half-monolayer (2×1) phase of O in triply coordinated sites on Mo(110), surface O atom (bonded to 3 Mo, and to B of the adsorbate; 0.1 Å above the adsorbate-free surface's top heavy atom) beside intact adsorbed BF3, adsorbed at a surface density of 0.89 × 10¹⁴ per cm² by PBEsol ΔSCF on r2SCAN+rVV10 geometries (remark: its lab check passed, but had no case like this) => EB(O 1s) (EF = 0, calibrated to one experimental line) 531.41 eV
hydroxylated β-Ga2O3(010), with 5.8 terminal OH and 5.8 bridging OH per nm², surface O atom (bonded to 2 Ga, and to Hf of the adsorbate; 1.6 Å below the adsorbate-free surface's top heavy atom) beside the adsorbed product of the step O-H* + Hf(NEtMe)4 → O-Hf(NEtMe)3* + HNEtMe, coverage 0.73 per nm² by r2SCAN ΔSCF on r2SCAN+rVV10 geometries (remark: its lab check passed, but had no case like this; the product may have lower forms) => binding energy Eb of the oxygen 1s level with respect to the vacuum level of the surface without adsorbates (calibrated to one measured line) 535.29 eV, ΔEB(O 1s) relative to the substrate line -0.45 eV, O 1s XPS shift due to initial-state effects, measured from the substrate's own peak -0.34 eV, final-state term of ΔEB(O 1s) relative to the substrate peak -0.11 eV
α-cristobalite SiO2(101) with 4.9 single silanols per nm², surface O atom (bonded to H, and to Si of the adsorbate; accepting an H bond from O, donating an H bond to O; 0.9 Å above the adsorbate-free surface's top heavy atom) beside reacted SiF2 (turned into F2HOSi (with OH from the slab, on Si)), coverage 0.61 per nm² by PBEsol ΔSCF on r2SCAN+rVV10 geometries (remark: its lab check passed, but had no case like this; other products may be lower) => binding energy Eb of the oxygen 1s level with respect to the vacuum level of the surface without adsorbates (calibrated to one measured line) 538.44 eV, ΔEB(O 1s) relative to the substrate line 0.50 eV
hydroxylated monoclinic HfO2(001) surface (7.6 bridging OH/nm²), surface O atom (bonded to H and 2 Hf; donating an H bond to O; 0.7 Å below the surface's top heavy atom; one of 4 alike) by HSE06 ΔSCF on r2SCAN+rVV10 geometries (remark: its lab check passed, but had no case like this) => EB(O 1s) (E_vac = 0, calibrated to one experimental line) 536.59 eV, ΔEB(O 1s) relative to the substrate line 1.28 eV
Al2O3(0001) (α phase, clean surface), surface O atom (bonded to 2 Al, and to Si of the adsorbate; 0.2 Å above the adsorbate-free surface's top heavy atom) beside intact adsorbed SiH2I2, adsorbed at a surface density of 0.73 × 10¹⁴ per cm² by HSE06 ΔSCF on r2SCAN+rVV10 geometries (remark: its lab check passed, but had no case like this; at best metastable, as a reacted form is lower) => binding energy Eb of the oxygen 1s level with respect to the vacuum level of the surface without adsorbates (calibrated to one measured line) 537.20 eV, ΔEB(O 1s) relative to the substrate line 1.96 eV
bare Rh(111), O atom (bonded to O, and to 2 Rh of the surface) of intact adsorbed O2, coverage 1.01 per nm² by r2SCAN ΔSCF on r2SCAN+rVV10 geometries => EB(O 1s) (EF = 0, calibrated to one experimental line) 531.20 eV
bare Ir(111), O atom (bonded to C and Si, and to Ir of the surface) of intact adsorbed SiMe3(OMe), coverage 0.98 per nm² by RPBE ΔSCF on r2SCAN+rVV10 geometries (remark: its lab check passed, but had no case like this) => EB(O 1s) (EF = 0, calibrated to one experimental line) 531.87 eV
bare Cu(100), O atom (in ClMoO2; bonded to Mo, and to Cu of the surface) of reacted MoO2Cl2 (split into ClMoO2 (on Cu) and Cl (on Cu)), coverage 0.99 per nm² by r2SCAN ΔSCF on r2SCAN+rVV10 geometries (remark: its lab check passed, but had no case like this; other products may be lower) => EB(O 1s) (EF = 0, calibrated to one experimental line) 530.23 eV
hydroxyl-terminated bixbyite In2O3(111) with 3.4 bridging OH groups per square nanometer, surface O atom (bonded to In, and to Hf of the adsorbate; accepting an H bond from O; 0.7 Å above the adsorbate-free surface's top heavy atom) beside the adsorbed product of the step O-H* + Hf(NEtMe)4 → O-Hf(NEtMe)3* + HNEtMe, adsorbed at a surface density of 0.56 × 10¹⁴ per cm² by HSE06 ΔSCF on r2SCAN+rVV10 geometries (remark: its lab check passed, but had no case like this; the product may have lower forms; less sure, as electrons probably drifted into a level that the hole pulls down) => binding energy Eb of the oxygen 1s level with respect to the vacuum level of the surface without adsorbates (calibrated to one measured line) 533.51 eV, ΔEB(O 1s) relative to the substrate line -0.31 eV
clean NiSi(010) (Pnma setting, b the shortest axis), O atom (in OH; bonded to H, and to Si of the surface; donating an H bond to O) of reacted EtCOOH (split into C3H5O (on Ni and Si) and OH (on Si)), adsorbed at a surface density of 0.89 × 10¹⁴ per cm² by r2SCAN ΔSCF on r2SCAN+rVV10 geometries (remark: its lab check passed, but had no case like this; the thin slab distorts; the surface is metastable, as it has a lower form; other products may be lower) => EB(O 1s) (EF = 0, calibrated to one experimental line) 531.24 eV
Al2O3/SiO2/Si(001), mean line of the regular O atoms inside the amorphous SiO2 on the channel's lower face in a stack by r2SCAN ΔSCF on HSE06 geometries (remark: one small model of the interface; includes this model's interface dipole) => O 1s core-electron binding energy (CEBE) from the Si VBM, anchored to one measured line 532.32 eV
amorphous InGaZnO4 bearing 6.9 OH groups per square nanometer, O atom (bonded to Mo, and to Zn of the surface) of intact adsorbed MoO2Cl2, adsorbed at a surface density of 0.86 × 10¹⁴ per cm² by PBEsol ΔSCF on r2SCAN+rVV10 geometries (remark: its lab check passed, but had no case like this; one small patch, and a learned potential made the glass; the surface is metastable, as it has a lower form; partly dissociated, with a bond stretched by over 18%; at best metastable, as a reacted form is lower; a bond of the surface opens) => binding energy Eb of the oxygen 1s level with respect to the vacuum level of the surface without adsorbates (calibrated to one measured line) 535.84 eV, ΔEB(O 1s) relative to the substrate line 1.19 eV